tetragonal MgZnS2 (space group P-4m2) (-0.75% biaxial strain parallel to (001)) was studied in vdW-DF3-opt2, where its theoretical electronic band gap equals 2.50 eV.

Within HSE12, In5Ga2As7 (space group R3m) is found to have a theoretical electronic band gap of 0.61 eV.

Within GGA-PBEsol, trigonal BaSrCo4O8 (space group P-31m) (remark: not the ground state) is found to have a theoretical electronic band gap of 0.00 eV.

Within HSE12s, MoIr7 (space group P-6m2) (on the lattice of MoCo7) is found to have a theoretical electronic band gap of 0.00 eV.

Within HSE, RbKH2I4 (space group I4) is found to have a theoretical electronic band gap of 4.69 eV.

tetragonal YTi2As3 (space group I4/mmm) was studied in HSE, where its theoretical electronic band gap equals 0.00 eV.

Within r²SCAN+D3(BJ), trigonal TaSn2Pt2Se10 (space group P-3m1) (uniaxial [1-100] strain of +1.6%, laterally clamped) is found to have a theoretical electronic band gap of 0.00 eV.

Within GW (G₀W₀@PBE), tetragonal Rb5AgO2Se (space group P4/mmm) is found to have a theoretical electronic band gap of 2.56 eV.

trigonal Hg2Cd4S3Se3 (space group P3m1) (+1.6% biaxial strain parallel to (0001)) was studied in HSE, where its theoretical electronic band gap equals 0.96 eV.

Cs4K2SbP (space group P-6m2) (-1% uniaxial strain along [0001]) was studied in HSE, where its theoretical electronic band gap equals 0.70 eV.

Within GGA-PBEsol, rhombohedral Al8NAs4Sb3 (space group R3m) is found to have a theoretical electronic band gap of 0.00 eV.

triclinic C8H10N2O6 (space group P1) (under 1.5 GPa pressure) was studied in HSE06+D3, where its theoretical electronic band gap equals 4.34 eV.